Within r2SCAN+rVV10//rev-vdW-DF2, the reaction ZrCp2Cl* + AlH3Cl* → ZrHCp2Cl* + AlH2Cl* on Al-terminated D023-ZrAl3(110) (remark: the same calculation in rev-vdW-DF2 missed its lab check; the path may rise further; the barrier may be far too high, as the path may not begin at the reactant's lowest pose; only an estimate, as no saddle converged; further bonds break past the saddle) is found to have an ETS − EIS, with the reactants adsorbed separately as the initial state of 0.76 eV.
Cleavage on the (11-22) plane of Ru (space group P63/mmc) (cut between atomic planes 1.14 Å apart) was studied in DFT (r2SCAN), where its bonds cut per unit area of the cleavage plane equals 59.2 per nm² and its constrained (uniaxial-strain) modulus M normal to the plane equals 603 GPa.
Within LAK on r2SCAN geometries, an O atom (bonded to 2 In, 1 Ga and 1 Zn; 3.65 Å from the defect) at an O vacancy holding one H (charge -1; as H on metal; the missing O was bonded to 1 In, 1 Ga and 2 Zn; nearest metals Zn at 1.6 Å, Ga at 1.7 Å, Zn at 2.0 Å, In at 2.6 Å and Zn at 3.2 Å) in amorphous indium gallium zinc oxide with an atomic ratio of In:Ga:Zn = 4:2:3 (remark: such values missed their lab check; a learned potential made the glass; it may ionize in a larger cell; metals trap two of the electrons, and in HSE06 such forms are almost never as stable as charge +1) is found to have a ¹⁷O quadrupole coupling C_Q (eQV_zz/h) of -2.54 MHz.
the reaction Mo(NH)I* → Mo(HI)N* on Mo/N-terminated β-Mo2N(001) was studied in r2SCAN+rVV10//rev-vdW-DF2 (remark: the same calculation in rev-vdW-DF2 missed its lab check; the program warned about an electronic state; a lower path, on which other bonds change too, may exist), where its barrier height from the adsorbed reactant to the transition state equals 3.27 eV.
Ir substituting for Cd in wurtzite cadmium selenide (space group P63mc) was studied in r2SCAN+rVV10 with HSE06 band edges, where its zero-phonon line energy E_ZPL for capture of an electron by the defect with charge +1 equals 0.81 eV, its reorganisation energy λ for electron capture by a centre of charge +1 equals 0.28 eV, its mean phonon energy ħω for electron capture at q = +1 equals 20 meV, its Huang–Rhys factor (lower bound) for electron capture in the +1 charge state equals 14.2, its classical ΔEb for nonradiative electron capture at charge +1 equals 0.25 eV and its emission linewidth at 300 K for electron capture by the +1 charge state equals 0.29 eV.
Within one-shot HSE06 on r2SCAN+rVV10 orbitals and geometries, an isolated slab with 6 metal-atom layers built from bulk ferroelectric Pca21 HfO2 in the (100) orientation (P ∥ c, 3 H2O(ads) per face, 25 Å² cell) (remark: the same calculation in r2SCAN+rVV10 missed its lab check; the bare film is only metastable) is found to have an integral adsorption energy per H2O, starting from the uncovered film (negative for exothermic uptake) of -0.976 eV.
The etch step *Ga + *SbH2 + HF(g) → *Ga-F + SbH3(g) (HF turning SbH2 into SbH3; once the site has reacted with 2 HF) on GaSb(110) at zero adsorbate coverage (lateral cell area of 1.58 nm²) was studied in HSE06-D3(BJ)//r2SCAN+rVV10 (remark: not checked against measurements; a higher saddle may lie on the way; the reference surface relaxed to a lower form), where its barrier height measured from the adsorbed state equals 1.06 eV, its ETS relative to the separated reactants equals 0.58 eV and its reverse reaction barrier with the products still adsorbed equals 0.13 eV.
Within DFT-PBEsol, Be in an interstitial position in zircon-type ZrSiO4 (at the energy minimum of the migration path) (remark: not checked against measurements) is found to have a lowest of the three principal elastic dipole components, charge +2, Fermi level pinned to the VBM (positive = lattice dilation) of 3.3 eV, an intermediate principal value of the elastic dipole tensor (positive = expansive) for charge state +2, Fermi level at the VBM of 5.6 eV and a maximum eigenvalue of the elastic dipole tensor Pij for q = +2 and EF = E_VBM (positive = expansive) of 6.2 eV.
Within harmonic transition-state theory on optB88-vdW//rev-vdW-DF2, cleavage of RuCl2(CO)3* into RuCl(CO)3* and Cl* on CsCl-structured RuSi(110) with Ru/Si termination and 5.1 preadsorbed Cl per nm² (simulation cell of 0.97 nm² in the surface plane) (remark: the same calculation in rev-vdW-DF2 missed its lab check on clean surfaces' barriers; the surface itself rearranges; an adsorbed state may be short-lived; the layer rearranges into a higher form than its reference, and a lower one may exist; may be too fast, as any rise to the separated fragments isn't counted) is found to have a log10(kf/s⁻¹) at 200 °C of 10.0, a log10(kf/s⁻¹) at 300 °C of 10.6 and a log10(kf/s⁻¹) at 400 °C of 11.0.
Within DFT (r2SCAN), the (001) facet of orthorhombic NiAl3 (nickel trialuminide) (space group Pnma) (cementite-type structure, axes c < a < b, 19.0 Å slab, relaxed in the 1×1 cell, cut between atomic planes 1.10 Å apart, with Al outermost on both sides, for the Al atom 0.82 Å below the outermost atom) is found to have an outward relaxation relative to the bulk-terminated position of 0.21 Å, a lateral displacement relative to the bulk-terminated position of 0.11 Å, a Bader effective charge Q of 1.38 e and a minimum Al-Ni distance of 2.374 Å.
Within DFT (r2SCAN), S substituting for N complexed with Be substituting for Ga in GaN (gallium(III) nitride) (charge 0, Cs symmetry, local vibrational mode: the 4th highest of 5, mostly of atoms other than the defect's Be, in a phonon gap) (remark: its lab check passed, but had no case like this) is found to have an isotopic shift of the harmonic frequency on replacing ³²S with ³⁴S at one site 2.14 Å from the Be atom of the defect of -8.8 cm^-1.
Within rev-vdW-DF2//r2SCAN+rVV10, the reaction 1/2 S2(g) → S(surface) on initially clean Rh(111) after adsorption of 16.1 S atoms per nm² (lateral cell area of 0.75 nm²) (remark: r2SCAN+rVV10 missed its lab check; a rebuilt layer, which a real surface needn't reach; r2SCAN+rVV10's magnetism here may be an artefact) is found to have a coverage-averaged reaction energy, 0 → this coverage of -1.97 eV and a mean ΔE_rxn from 12.1 nm⁻² up to this coverage of -1.58 eV.
AlN in the sodium chloride structure with Mg occupying 18.8% of the cation positions and 6.25% of the N positions left vacant to balance the charge (zero pressure, one Al39Mg9N45 SQS) was studied in DFT (r2SCAN) (remark: the same calculation in r2SCAN+rVV10 missed its lab check), where its energy relative to the wurtzite phase equals 173.0 meV per formula unit.
Within optB88-vdW//rev-vdW-DF2, HCl adsorbed on Al/Rh-terminated RhAl(110) precovered with 8.9 O per nm² (1.01 nm² cell) (remark: the same calculation in rev-vdW-DF2 missed its lab check on clean surfaces; the surface itself rearranges; an adsorbed state may be short-lived; only a state on top of the layer, and a chemisorbed one may have been missed; may include a further rebuilding of the surface) is found to have an adsorption energy (negative values indicate binding) of -0.43 eV.
Within r2SCAN ΔSCF, an O atom (neighbours In at 2.14 Å (which has 6 O), In at 2.16 Å (5 O), In at 2.17 Å (6 O), In at 2.27 Å (5 O); 2.53 Å from the defect) at an O vacancy holding two H (charge 0; as two H on metals; the missing O was bonded to 1 In and 2 Ga; nearest metals Ga at 2.0 Å, Ga at 2.1 Å, In at 2.4 Å, In at 2.9 Å and Ga at 3.6 Å) in In-Ga-O in the amorphous phase (In:Ga at. ratio 2:1) (remark: not checked against measurements; a learned potential made the glass) is found to have an O 1s core-level shift (CLS) from the mean O binding energy in the pristine film of -0.02 eV.
Within PBEsol ΔSCF on r2SCAN+rVV10 geometries, an O atom (in a molecule with no bond to the surface; bonded to H and C; accepting an H bond from N, donating an H bond to N) of intact adsorbed EtCOOH on (0001) face of beta-Si3N4 bearing 6.0 NH2 and 6.0 NH species per square nanometre (coverage 0.67 × 10¹⁴ cm⁻²) (remark: not checked against measurements) is found to have a core-level O 1s binding-energy shift (relative to O bonded to H and C in gaseous EtCOOH) of -3.32 eV.